## Mg5Hg3S5Se3 (P3m1, no. 156)
DFT-LDA results
remark: doubtful: it includes the strain energy of another functional's geometry
ΔH_f: -0.96 eV atom⁻¹

## Hg6S2TeSe3 (P1)
GGA-PBEsol results
ΔH_f: -0.19 eV atom⁻¹

## AlZnY4 (P4/mmm, no. 123)
HSE results
remark: doubtful: it includes the strain energy of another functional's geometry
ΔH_f: -0.29 eV atom⁻¹

## SnIn2Te5 (P1, no. 1)
GGA-PBEsol results
ΔH_f: -0.14 eV atom⁻¹

## K2ZnSiS4 (I-4)
GGA-PBEsol results
ΔH_f: -1.04 eV atom⁻¹

## TaPtSe3Te (Cm)
HSE06+D3(BJ) results
ΔH_f: -0.52 eV atom⁻¹

## GeSi5C2 (R3m)
rev-vdW-DF2 results
remark: doubtful: it includes the strain energy of another functional's geometry
ΔH_f: 0.33 eV atom⁻¹

## TaAs2 (P6_422, no. 181)
DFT-LDA results
ΔH_f: -0.18 eV atom⁻¹

## KPS2 (P-3m1, no. 164)
PET-OMat-S+D3(BJ) (machine-learned potential) results
ΔH_f: -0.52 eV atom⁻¹

## Pb2In7 (P-31m, no. 162)
PET-OMat-S (machine-learned potential) results
ΔH_f: 0.00 eV atom⁻¹

## ZnPd2Au (I4/mmm, no. 139)
GGA-PBEsol results
ΔH_f: -0.34 eV atom⁻¹

## AlTi6SiC4 (P-6m2, no. 187)
PET-MAD-S 1.6 (machine-learned potential) results
ΔH_f: -0.95 eV atom⁻¹

## TiSiC2 (P3m1, no. 156)
DFT-LDA results
remark: doubtful: it includes the strain energy of another functional's geometry
ΔH_f: -0.12 eV atom⁻¹

## Ru5Ta (Cmmm, no. 65)
r²SCAN results
ΔH_f: -0.10 eV atom⁻¹

## MgHg3Te4 (R3m)
HSE results
remark: doubtful: it includes the strain energy of another functional's geometry
ΔH_f: -0.46 eV atom⁻¹

## Zr2GeC (R3m, no. 160)
r²SCAN results
ΔH_f: -0.90 eV atom⁻¹

## SnCuY3S7 (P6_3, no. 173)
GGA-PBEsol results
ΔH_f: -1.51 eV atom⁻¹

## CaSiPAs (I212121)
GGA-PBEsol results
ΔH_f: -0.62 eV atom⁻¹

## Ba2CuAu (P63/mmc)
PET-OMAD-S (machine-learned potential) results
ΔH_f: -0.30 eV atom⁻¹

## BiInRb2I6 (R3, no. 146)
HSE results
ΔH_f: -1.06 eV atom⁻¹

## Sc3MgC (Pm-3m, no. 221)
LAK results
ΔH_f: -0.39 eV atom⁻¹

## GaInNiZr6 (P-6, no. 174)
MS2 results
remark: doubtful: it includes the strain energy of another functional's geometry
ΔH_f: -0.39 eV atom⁻¹

## ZrY2C3 (I4/mmm, no. 139)
WC results
remark: doubtful: it includes the strain energy of another functional's geometry
ΔH_f: -0.31 eV atom⁻¹

## MoZrSiGe (Pmm2, no. 25)
HSE results
ΔH_f: -0.30 eV atom⁻¹